DFT results

formula	system	method	effective coordination number around P	d_mean(P), bond length [Å]	effective coordination number around O	d_mean(O), bond length [Å]
Sc- and P-codoped o-Hf0.5Zr0.5O2 (Pca2₁), Sc at 3.12% and P at 3.12% of the cation sublattice	fully relaxed, single Hf15Zr15ScPO64 SQS	r2SCAN+rVV10	4.0	1.568	3.2	2.094